First-principles data

[DFT-r2SCAN] non-crystalline InGaZnO4, O atom (bonded to 3 In and 1 Ga; 2.94 Å from the defect) at interstitial H (charge -1; as a hydroxyl; nearest metals In at 2.4 Å, Zn at 2.5 Å, Ga at 2.6 Å, Zn at 2.9 Å and In at 3.0 Å) (remark: such values missed their lab check; a learned potential made the glass; the structure isn't a minimum in HSE06; it may ionize in a larger cell; metals trap two of the electrons, and in HSE06 such forms are almost never as stable as charge +1): ¹⁷O quadrupole coupling constant (C_Q) = 3.74 MHz, quadrupolar asymmetry = 0.51